First-principles data

We ran DFT (r2SCAN) on monoclinic Co₂GaIn₄Zr₄ in P2/m and found that its volume is 19.7 Å³/atom.
We ran r2SCAN+U on the (121) surface of orthorhombic YFeO3 in Pnma and found that its surface energy is 1.34 J/m2.
When cubic C₄TaZr₃ in Pm3̄m is calculated with the RPA on the bulk modulus (on r2SCAN's orbitals), the bulk modulus by the RPA is 256 GPa.
We ran derived from VASP (r2SCAN) and from the RPA on formation and cohesion (on r2SCAN's orbitals) on hexagonal AsCaRh₆Si₃ in P6̄m2 and found that its disagreement between the RPA's formation energy and the functional's is 0.087 eV per atom.
Experiment gives Al2O3 (R-3c) a mean surface energy of 1 J/m² (from equilibrium with liquid nickel, sessile drop). We ran DFT (r2SCAN) on α-aluminum(III) oxide(011̄5) surface and found that its surface energy is 2.26 J/m2.
When KBiS2 in R-3m is calculated with DFT (r2SCAN), the bulk modulus is 43 GPa.
We ran DFT (r2SCAN) on orthorhombic CV₃Zr in Pnma and found that its shear modulus is 95 GPa and its Young's modulus is 246 GPa.
When orthorhombic beryllium silicon nitride is calculated with diffusion Monte Carlo on cohesion (with LDA's fixed nodes, against r2SCAN), the correction by diffusion Monte Carlo to the cohesive energy is -0.05 eV per atom.